Computed values

Ta at the fcc Rh Σ7 (321)[1̄11] symmetric tilt GB, solute concentration at the boundary of 1 atom/0.81 nm²
functional: DFT-PBEsol
remark: only its sign in r2SCAN was checked against measurements
Rice-Wang change in the work of separation per solute atom (negative if embrittling) (solute at its most stable site on either fracture surface): -0.21 eV

SiO₂(101) (α-cristobalite, single SiOH: 4.9 nm⁻²), C atom (in C4H9Cl2HfO; bonded to 3 H and C; one of 3 alike) of the adsorbed product of the step O-HfCl3* + tBuOH → O-HfCl2(OtBu)* + HCl (earlier: HfCl4 binds at O-H and loses Cl as HCl), at a coverage of 0.61/nm²
functional: HSE06 ΔSCF on r²SCAN+rVV10 geometries
remark: not checked against measurements; the product may have lower forms
core-level C 1s binding-energy shift (relative to C bonded to 3 H and C in gaseous tBuOH): -0.39 eV

amorphous indium gallium zinc oxide with an atomic ratio of In:Ga:Zn = 3:2:1, O atom (bonded to 1 In, 1 Ga and 2 Zn; 3.36 Å from the defect) at an O vacancy (charge +2; the missing O was bonded to 1 In, 2 Ga and 1 Zn; nearest metals In at 2.3 Å, Zn at 2.4 Å, Ga at 2.6 Å, Ga at 2.7 Å and Ga at 3.1 Å)
functional: DFT (r2SCAN)
remark: not checked against measurements; a learned potential made the glass; without the cell's charged background, about 0.2 eV higher per unit of positive charge; with the core hole its sign may differ
initial-state O 1s binding-energy shift (relative to its element's mean in the defect-free film): 0.01 eV
initial-state O 1s binding-energy shift (relative to the same atom without the defect): 0.09 eV

amorphous indium gallium zinc oxide with an atomic ratio of In:Ga:Zn = 1:4:1, O atom (bonded to 1 In and 3 Ga; 2.41 Å from the defect) at interstitial H (charge -1; as H on metal; nearest metals Ga at 1.6 Å, Ga at 1.6 Å, Ga at 2.5 Å, Ga at 3.1 Å and Ga at 3.3 Å)
functional: LAK on r²SCAN geometries
remark: such values missed their lab check; a learned potential made the glass; usually not the lowest form at this charge; includes a lasting rearrangement of the glass
quadrupole coupling C_Q of ¹⁷O: -3.84 MHz

breaking of the germanium–germanium bond in GeH(OH)₂-GeH₃ (a molecular model of germanium) by the HF₂⁻ anion with the NH₄⁺ cation in water, extra explicit H2O: 3, etchant: 1 mol/L, preassociated, mechanism: associative
functional: ωB97M-V/SMD//B3LYP-D4
remark: this method missed its lab check
electronic energy of the reactant complex relative to the separated reactants: -50.5 kJ/mol
electronic energy of the first transition state relative to the separated reactants (Ge-F forms): -11.8 kJ/mol
electronic energy of the first intermediate relative to the separated reactants (adduct): -23.5 kJ/mol
electronic energy of the second transition state relative to the separated reactants (Ge-Ge breaks): 72.8 kJ/mol
electronic energy of the second intermediate relative to the separated reactants (with the bond broken and a new group on the center): 62.3 kJ/mol
electronic energy of the third transition state relative to the separated reactants (H transfer): 73.1 kJ/mol

diamond (Fd-3m) with Sb on 0.781% of the C sites (1.4×10²¹ cm⁻³), periodic array of neutral dopants, at the undoped r2SCAN lattice, no spin-orbit coupling
functional: LAK on r²SCAN geometries
remark: not checked against measurements
dopant scattering potential for electrons (rms matrix element times cell volume, between states 0.88 Å⁻¹ apart and 0.00 eV from the band edge): 53 eV Å³

AlSb in F4̄3m, #216, Al-site Be in the core of the 30° Al-core Shockley partial, Burgers vector 1/6⟨112⟩, line along ⟨110⟩, glide plane (111), core structure: glide set, with its core atoms paired along the line, one defect per 17.5 Å of line
functional: HSE06 on r²SCAN geometries
remark: the same calculation in r2SCAN missed its lab check in Si; includes the potential of a charged line, which depends on the cell
binding energy to the dislocation (positive if they attract, Fermi level 0.28 eV above the valence band): 0.91 eV
binding energy to the dislocation (positive if they attract, Fermi level 1.35 eV above the valence band): -0.10 eV

SiI₃N(C(CH₃)(NCH₃))(CH₃) at the Co/Si-terminated CoSi₂(110) surface
functional: detailed balance with unit sticking on r²SCAN+rVV10//rev-vdW-DF2
remark: the same calculation in rev-vdW-DF2 missed its lab check on binding energies; a lower, chelated state may have been missed; some starts fell apart, so it may be short-lived
log10 of the desorption rate constant in s⁻¹ (200 °C): 8.3
log10 of the desorption rate constant in s⁻¹ (300 °C): 10.5
log10 of the desorption rate constant in s⁻¹ (400 °C): 12.0

amorphous gallium-zinc oxide (1:2 Ga:Zn), Ga atom (bonded to 4 O; to 5 O without the defect; 3.75 Å from the defect) at an O vacancy (charge +2; the missing O was bonded to 1 Ga and 3 Zn; nearest metals Zn at 2.1 Å, Ga at 2.3 Å, Zn at 2.5 Å, Zn at 2.7 Å and Zn at 2.9 Å)
functional: DFT (r2SCAN)
remark: not checked against measurements; a learned potential made the glass; includes a lasting rearrangement of the glass; without the cell's charged background, about 0.2 eV higher per unit of positive charge; with the core hole its sign may differ
initial-state Ga 1s binding-energy shift (relative to its element's mean in the defect-free film): 0.61 eV
initial-state Ga 1s binding-energy shift (relative to the same atom without the defect): 0.17 eV

Si₂CN₄ in Aea2, #41, W at an interstitial site
functional: DD-RSH-CAM
remark: a lower state may be missing; this method missed its lab check on levels
zero phonon line (electron capture at charge +1): 4.36 eV
relaxation energy (electron capture at charge +1): 1.19 eV
mean phonon energy (electron capture at charge +1): 72 meV
lower bound on the Huang Rhys factor (electron capture at charge +1): 16.6
classical barrier to nonradiative capture (electron capture at charge +1): 2.10 eV
emission peak if radiative (electron capture at charge +1): 3.17 eV

ZrC in Fm3̄m, #225, Li diffusion by exchange with a vacancy, Zr-substitutional, in a pair with V_Zr, rich limits at Δμ_i = 0 or zero vacancy formation energy, whichever is reached first, without other compounds
functional: PBEsol on r²SCAN geometries
remark: the same calculation in r2SCAN missed its lab check; diffusion in real samples may be far faster
activation energy of diffusion with equilibrium vacancies (Zr-rich): 9.42 eV
activation energy of diffusion with equilibrium vacancies (C-rich): 8.45 eV

Cr at the Σ13 (314̄0)[0001] symmetric tilt grain boundary in hcp Ru, solute concentration at the boundary of 1 atom/0.83 nm²
functional: DFT (r2SCAN)
remark: this method missed its lab check
segregation energy from a substitutional site in bulk Ru (negative if bound) (most stable site): -0.34 eV

AlN, Ca dopant on an Al site paired with H at an interstitial site, charge +1, spin 1/2, about C1 symmetry, nucleus: Al with 4 N at 1.85 to 1.91 Å, 1.91 Å from the atom with the most spin
functional: r²SCAN on HSE06 geometries
remark: the isotropic part lacks core polarization
isotropic ²⁷Al hyperfine coupling a: -26.7 MHz
axial ²⁷Al hyperfine coupling b (A∥ = a + 2b): 0.59 MHz

amorphous indium gallium zinc oxide with an atomic ratio of In:Ga:Zn = 2:1:3, O atom (of a hydroxyl; neighbours Zn at 2.06 Å (which has 4 O), In at 2.28 Å (5 O), In at 2.38 Å (5 O); H at 0.981 Å; 0.98 Å from the defect) at interstitial H (charge +1; as a hydroxyl; nearest metals Zn at 2.4 Å, In at 2.7 Å, In at 2.7 Å, Zn at 2.9 Å and Zn at 3.0 Å), broadening width 1 eV, energies corrected to reproduce the experimental peak in ZnO
functional: r²SCAN with half a core hole
remark: such values missed their lab check; a learned potential made the glass
onset of the O K-edge absorption (where the cross-section reaches 0.25 Mb): 533.36 eV
centroid of the O K-edge absorption (over 528 to 548 eV): 539.75 eV
peak energy of the O K-edge absorption (1st of 2 peaks): 535.3 eV
peak energy of the O K-edge absorption (2nd of 2 peaks): 538.8 eV

C substituting for Si at the coincidence interface of tetragonal WSi₂(110) with Ta-terminated WC-type TaN(0001), one solute atom per 0.71 nm², with TaN strained 3.1% and 2.3% to fit a 4:9 surface-cell match at 0.2° rotation
functional: DFT-PBEsol
remark: the same calculation in r2SCAN missed its lab check; an idealized interface, with no sites tried inside the TaN; the conductor would break within itself first
Rice-Wang change in the work of separation per solute atom (negative if embrittling) (solute on the WSi2 fracture surface): 0.77 eV

dissociation of adsorbed Si₃H₈ into adsorbed SiH₃SiH₂ and SiH₃ on the Ni/Si-terminated NiSi(111) surface bearing 8.6 CO per nm², cell cross-section 1.16 nm^2
functional: harmonic transition-state theory on optB88-vdW//rev-vdW-DF2
remark: the same calculation in rev-vdW-DF2 missed its lab check on clean surfaces' barriers; the surface itself rearranges; the layer rearranges into a higher form than its reference, and a lower one may exist; the barrier may be too high, as the path starts above the reactants' lowest state
log10 of the backward rate constant in s⁻¹ (300 °C, per site at unit coverages): -15.3